Formula & Space group & Functional & Result \\
\hline
KTl2USe4 & P2/m & r2SCAN+rVV10 & hole effective mass at 7° from the c* axis 0.63 m_e; hole effective mass along the b axis 1.4 m_e; m$_h$* (7° from a) 6.5 m_e \\
Ba$_6$Bi$_3$Sb & P2$_1$/c, No. 14 & r2SCAN+rVV10 & m$_h$* (13° from a) 2.6 m_e; hole effective mass along the b axis 3.8 m_e; hole effective mass at 13° from the c* axis 6.6 m_e \\
CuPtTeO$_6$ & C2/c, No. 15 & DFT-r2SCAN & hole effective mass along the b axis 2.0 m_e; hole effective mass at 13° from the c* axis 2.7 m_e; m$_h$* (13° from a) 4.5 m_e \\
BaCa$_2$AgF$_8$ & P$\bar{1}$, No. 2 & DFT-r2SCAN & hole effective mass along [1$\bar{1}$0] 7.0 m_e; m$_h$* at 25° from [111] 39 m_e; m$_h$* at 17° from [10$\bar{1}$] 45 m_e \\
YMg$_2$Ti$_3$S$_8$ & R$\bar{3}$m, No. 166 & DFT-r2SCAN & ab-plane hole mass 2.7 m_e \\
PbMnO(BO$_3$) & Pnma, No. 62 & r2SCAN+U & hole effective mass along the c axis 1.2 m_e; hole effective mass along the b axis 1.2 m_e; a-axis hole effective mass 2.3 m_e \\
Ag$_2$Nb$_4$O$_{11}$ & R3c, No. 161 & DFT-r2SCAN & ab-plane hole mass 14 m_e; hole effective mass along the c axis 3.0 m_e \\
CeAg2Sc2S6 & C2/m, no. 12 & DFT-r2SCAN & hole effective mass at 5° from the c* axis 0.59 m_e; m$_h$* (5° from a) 0.80 m_e; hole effective mass along the b axis 2.6 m_e \\
CuAlI$_2$Cl$_2$ & C2, No. 5 & r2SCAN+rVV10 & a-axis hole effective mass 1.0 m_e; hole effective mass m$_h$* normal to the (001) plane 24 m_e \\
Rb2PuI4Cl2 & P-1 & r2SCAN+rVV10 & m$_h$* at 16° from [10$\bar{1}$] 1.3 m_e; m$_h$* at 20° from [1$\bar{1}$1] 3.2 m_e; m$_h$* at 14° from [110] 6.2 m_e \\
ZnN$_2$H$_4$Te & P2$_1$, No. 4 & r2SCAN+rVV10 & a-axis hole effective mass 0.18 m_e; hole effective mass along the b axis 0.94 m_e \\
K$_4$(CO$_3$)$_2$·3H$_2$O & C2/c, No. 15 & r2SCAN+rVV10 & hole effective mass at 15° from the c* axis 8.4 m_e; hole effective mass along the b axis 12 m_e; m$_h$* (15° from a) 24 m_e \\
GdI2 & P63/mmc & r2SCAN+rVV10 & ab-plane hole mass 0.95 m_e; hole effective mass along the c axis 1.4 m_e \\
LiBaYCl6 & P-31c & r2SCAN+rVV10 & ab-plane hole mass 13 m_e; hole effective mass along the c axis 4.8 m_e \\
NaMg(SO4)F·2H2O & P21/m & DFT-r2SCAN & hole effective mass along the b axis 5.4 m_e; hole effective mass at 14° from the c* axis 12 m_e \\
LiGa(PO$_4$)F & P$\bar{1}$, No. 2 & DFT-r2SCAN & hole effective mass at 13° from the b axis 2.2 m_e; m$_h$* at 20° from [111] 4.5 m_e; m$_h$* at 11° from [10$\bar{1}$] 31 m_e \\